First-principles data

crystal; symmetry; theory; result
CaLa2HfAs4; No. 10; r2SCAN+rVV10; "mean Bader basin volume (Ca) 13.4 Å³; mean Bader basin volume (La) 22.4 Å³; mean Bader basin volume (Hf) 15.4 Å³; mean Bader basin volume (As) 32.9 Å³"
Mg6Sn5Bi; Immm; r²SCAN; "mean Bader basin volume (Mg) 8.1 Å³; mean Bader basin volume (Sn) 39.4 Å³; mean Bader basin volume (Bi) 42.6 Å³"
Rb2NpPuSe4; No. 10; r2SCAN+rVV10; "mean Bader basin volume (Rb) 28.7 Å³; mean Bader basin volume (Np) 22.5 Å³; mean Bader basin volume (Pu) 22.1 Å³; mean Bader basin volume (Se) 38.3 Å³"
MgIn2Ga3; No. 15; r²SCAN; "mean Bader basin volume (Mg) 7.4 Å³; mean Bader basin volume (In) 26.0 Å³; mean Bader basin volume (Ga) 22.7 Å³"
NaAuSnTe2; P2/c; r2SCAN+rVV10; "mean Bader basin volume (Na) 10.5 Å³; mean Bader basin volume (Au) 27.9 Å³; mean Bader basin volume (Sn) 25.0 Å³; mean Bader basin volume (Te) 43.8 Å³"
Cs2Li2HfTe4; No. 21; r2SCAN+rVV10; "mean Bader basin volume (Cs) 40.7 Å³; mean Bader basin volume (Li) 4.1 Å³; mean Bader basin volume (Hf) 17.5 Å³; mean Bader basin volume (Te) 56.6 Å³"
CaYRhAg; No. 99; r²SCAN; "mean Bader basin volume (Ca) 14.3 Å³; mean Bader basin volume (Y) 15.5 Å³; mean Bader basin volume (Rh) 28.9 Å³; mean Bader basin volume (Ag) 30.1 Å³"
SrCu2In3; No. 191; r²SCAN; "mean Bader basin volume (Sr) 20.6 Å³; mean Bader basin volume (Cu) 18.0 Å³; mean Bader basin volume (In) 25.2 Å³"
K2Ni2USe4; No. 2; r²SCAN; "mean Bader basin volume (K) 21.4 Å³; mean Bader basin volume (Ni) 14.0 Å³; mean Bader basin volume (U) 20.5 Å³; mean Bader basin volume (Se) 32.5 Å³"
La5PtTe2; No. 55; r2SCAN+rVV10; "mean Bader basin volume (La) 26.8 Å³; mean Bader basin volume (Pt) 36.7 Å³; mean Bader basin volume (Te) 39.3 Å³"
Zr3Zn; No. 51; r²SCAN; "mean Bader basin volume (Zr) 20.6 Å³; mean Bader basin volume (Zn) 21.6 Å³"
CaCuAu3; No. 107; r²SCAN; "mean Bader basin volume (Ca) 14.0 Å³; mean Bader basin volume (Cu) 14.8 Å³; mean Bader basin volume (Au) 23.6 Å³"